Q: What does r²SCAN give for F6Li2NaZn [C2/c]?
A: The field gradient Vzz (Na) is 0.89 ×10²¹ V/m², the field gradient's asymmetry (Na) is 0.15, the quadrupole coupling size (Na) is 2.24 MHz, the highest NQR line (Na) is 1.13 MHz, the field gradient Vzz (Li) is 0.096 ×10²¹ V/m² and the field gradient's asymmetry (Li) is 0.28.

Task: estimate the r²SCAN result for Li7H5O [Cmcm].
Answer: field gradient Vzz (O) -3.72 ×10²¹ V/m², field gradient's asymmetry (O) 0.70, quadrupole coupling size (O) 2.30 MHz and highest NQR line (O) 0.639 MHz

Q: What does r2SCAN+rVV10 give for Ag2SiTe3 [P2_1/c]?
A: The field gradient Vzz (Si) is -1.59 ×10²¹ V/m² and the field gradient's asymmetry (Si) is 0.57.

Q: What does r²SCAN give for FO8PaS2 [P-3m1]?
A: The field gradient Vzz (Pa) is 17.7 ×10²¹ V/m², the field gradient's asymmetry (Pa) is 0.00, the field gradient Vzz (S) is -4.87 ×10²¹ V/m², the field gradient's asymmetry (S) is 0.00, the quadrupole coupling size (S) is 8.17 MHz and the highest NQR line (S) is 4.09 MHz.